{"compound": "Zn2Cd2S3Se", "space_group": "P4/mmm", "method": "DFT (r2SCAN)", "near-Fermi-level density of states (DOS, window half-width ≈ 0.2 eV) [states/eV per atom]": 0.123}
{"compound": "Li3MoO3Cl3", "space_group": "R3", "method": "DD-r2SCANH", "calculated Eg^dir [eV]": 5.263}
{"compound": "YNi3B2", "space_group": "P6/mmm", "system": "on the lattice of YRh3B2", "method": "DFT (PBEsol)", "near-Fermi-level density of states (DOS, window half-width ≈ 0.2 eV) [states/eV per atom]": 0.711, "Voigt–Reuss–Hill shear modulus [GPa]": 52.25, "Hill Young's modulus EH [GPa]": 130.7, "elastic stiffness coefficient c11 [GPa]": 142.4, "elastic stiffness coefficient c12 [GPa]": 33.41, "elastic stiffness coefficient c13 [GPa]": 76.26}
{"compound": "Ag2CuAlS4", "space_group": "I-4", "method": "PET-MAD-S 1.6 (machine-learned potential)", "bulk modulus B0 [GPa]": 67}
{"compound": "Al2GaSb2As", "space_group": "I4mm", "method": "rMS-RPBEl", "formation energy from the elements [eV/atom]": 0.0}
{"compound": "NaLiZnO2", "space_group": "P3m1", "system": "-3.6% uniaxial strain along [0001]", "method": "DFT-LDA", "volume per atom [Å^3/atom]": 10}
{"compound": "Ti3ZrBi2P2", "space_group": "P3m1", "method": "DFT (r2SCAN)", "elastic stiffness coefficient c33 [GPa]": 182.4, "elastic stiffness coefficient c44 [GPa]": 97.86, "Poisson's ratio (Hill)": 0.249, "longitudinal wave speed cL in a polycrystal [km s⁻¹]": 5.146, "isotropic aggregate VS [km s⁻¹]": 2.977, "Debye temperature (elastic) [K]": 364.9}
{"compound": "Nb5S2", "space_group": "I4/mmm", "method": "HSE06+D3(BJ)", "lowest zone-center optical phonon frequency (negative if imaginary) [cm^-1]": 31.70}
{"compound": "tetragonal CaTiO3", "space_group": "I4/mcm", "system": "+1.5% uniaxial strain along [110], other dimensions held", "method": "DFT (PBEsol)", "remark": "doubtful", "average electron effective mass [m0]": 0.75}
{"compound": "Mg6TiO8", "space_group": "Fm-3m", "method": "DFT (PBEsol)", "remark": "without LO-TO splitting", "ω_max(Γ) [cm^-1]": 650}
{"compound": "VGaSe2", "space_group": "R-3m", "method": "DFT (r2SCAN)", "calculated density [g/cm^3]": 5.513, "nearest-neighbor distance averaged over all atoms [Å]": 2.572, "cell length a [Å]": 3.294, "cell length c [Å]": 26.80, "⟨d⟩ from the Se site to its 4 NNs [Å]": 2.572}
{"compound": "K2VCl5Br", "space_group": "I4mm", "method": "DFT (r2SCAN)", "near-Fermi-level density of states (DOS, window half-width ≈ 0.2 eV) [states/eV per atom]": 0.511, "spin polarisation near the Fermi level [%]": 100, "maximum spin magnetic moment on a single atom [Bohr magnetons]": 1.106}
{"compound": "YRu2NiGa4", "space_group": "R-3m", "method": "SevenNet-l3i5 (machine-learned potential)", "bulk modulus B0 [GPa]": 118}
{"compound": "WPtTe4", "space_group": "P2/m", "method": "rev-vdW-DF2", "calculated density [g/cm^3]": 9.407, "nearest-neighbor distance averaged over all atoms [Å]": 2.718, "cell length a [Å]": 5.854, "cell length b [Å]": 3.774, "cell length c [Å]": 7.111, "interaxial angle β in the conventional cell [deg]": 92.54}
{"compound": "L21 TiCu2Al", "method": "PBEsol+SOC", "near-Fermi-level density of states (DOS, window half-width ≈ 0.2 eV) [states/eV per atom]": 0.433, "Fermi velocity averaged over the Fermi surface [10⁵ m/s]": 4.857}
{"compound": "chalcopyrite CdSnP2", "space_group": "I-42d", "system": "+3.6% shear strain between [110] and [001]", "observed": "unstrained CdSnP2 (I-42d): electron mass = 0.035 m_e (density-of-states)", "method": "DFT (PBEsol)", "remark": "doubtful: the gap is so narrow that the bands may be inverted", "average electron effective mass [m0]": 0.04}
{"compound": "Nb6Cr2Sn", "space_group": "Imm2", "method": "DFT (r2SCAN)", "cell length a [Å]": 3.246, "cell length b [Å]": 9.588, "cell length c [Å]": 9.765, "calculated density [g/cm^3]": 8.526, "nearest-neighbor distance averaged over all atoms [Å]": 2.685, "shortest center-to-vertex distance in the Nb coordination polyhedron [Å]": 2.597}
{"compound": "CrAg5", "space_group": "C2/m", "method": "DFT (r2SCAN)", "⟨d⟩ from the Ag site to its 12 NNs [Å]": 2.897}
{"compound": "Zr4Ti4CuAg3", "space_group": "I4mm", "method": "r2SCAN+SOC", "near-Fermi-level density of states (DOS, window half-width ≈ 0.4 eV) [states/eV per atom]": 0.834}
{"compound": "CaNiO2", "space_group": "P4/mmm", "method": "TASK", "calculated band-gap energy [eV]": 1.7}
{"compound": "K2NaLaF6", "space_group": "P4/mcc", "method": "vdW-DF-cx", "remark": "doubtful: it includes the strain energy of another functional's geometry", "formation energy from the elements [eV/atom]": -3.3}
{"compound": "dimorphite (tetraarsenic trisulfide)", "system": "-0.5% biaxial strain in the (001) plane", "method": "rev-vdW-DF2", "reciprocal of the direction-averaged inverse hole effective mass [m0]": 1.359, "strain energy [meV atom⁻¹]": 0.091, "average in-plane stress (tensile positive) [GPa]": -0.087}
{"compound": "MgY2Pd3", "space_group": "P4/mmm", "method": "r2SCAN+SOC", "volume per atom [Å^3/atom]": 20}
{"compound": "Ta2Mo5Co", "space_group": "Pmmm", "method": "DFT (PBEsol)", "volume per atom [Å^3/atom]": 15}
{"compound": "Fe5MnNi6", "space_group": "Immm", "method": "DFT (PBEsol)", "near-Fermi-level density of states (DOS, window half-width ≈ 0.4 eV) [states/eV per atom]": 1.006, "spin polarisation near the Fermi level [%]": -2.74, "maximum spin magnetic moment on a single atom [Bohr magnetons]": 2.621}
{"compound": "CFN", "space_group": "I4mm", "method": "rVV10", "average electron effective mass [m0]": 0.79}
{"compound": "K2AgCl", "space_group": "Cmcm", "method": "GAM", "formation energy from the elements [eV/atom]": -0.9}
{"compound": "BaIrSiO6", "space_group": "P312", "method": "SevenNet-l3i5 (machine-learned potential)", "Voigt–Reuss–Hill shear modulus [GPa]": 41.80, "Hill Young's modulus EH [GPa]": 110.4, "elastic stiffness coefficient c11 [GPa]": 206.1, "elastic stiffness coefficient c12 [GPa]": 108.2, "elastic stiffness coefficient c13 [GPa]": 53.89, "elastic stiffness coefficient c33 [GPa]": 126.7}
{"compound": "Pd4InSn2Sb", "space_group": "Pmm2", "method": "DFT (PBEsol)", "near-Fermi-level density of states (DOS, window half-width ≈ 0.2 eV) [states/eV per atom]": 0.402, "Voigt–Reuss–Hill shear modulus [GPa]": 30.46, "Hill Young's modulus EH [GPa]": 84.25, "Poisson's ratio (Hill)": 0.383, "longitudinal wave speed cL in a polycrystal [km s⁻¹]": 3.995, "isotropic aggregate VS [km s⁻¹]": 1.741}
{"compound": "B2 RhIn", "system": "+1% biaxial strain in the (110) plane", "method": "DFT (PBEsol)", "near-Fermi-level density of states (DOS, window half-width ≈ 0.2 eV) [states/eV per atom]": 0.595, "Fermi velocity averaged over the Fermi surface [10⁵ m/s]": 3.850, "strain energy [meV atom⁻¹]": 2.005, "average in-plane stress (tensile positive) [GPa]": 2.170}
{"compound": "Cd4Sn4PNAs6", "space_group": "P1", "method": "DFT (PBEsol)", "formation energy from the elements [eV/atom]": 0.0}
{"compound": "W3Se2Te4", "space_group": "P-6m2", "system": "+2% biaxial strain in the (0001) plane", "method": "r2SCAN+rVV10", "cell length a [Å]": 3.527, "cell length c [Å]": 21.39, "calculated density [g/cm^3]": 8.791, "nearest-neighbor distance averaged over all atoms [Å]": 2.678, "shortest center-to-vertex distance in the Se coordination polyhedron [Å]": 2.587, "largest Se–ligand distance in the first coordination shell [Å]": 2.587}